Calculated properties

* Sb$_{4}$SeS$_{5}$ (Cm, no. 8): PBE+D3(BJ) mixing enthalpy with respect to R$\bar{3}$m Sb$_{2}$S$_{3}$ and R$\bar{3}$m Sb$_{2}$Se$_{3}$ -3.001 meV atom⁻¹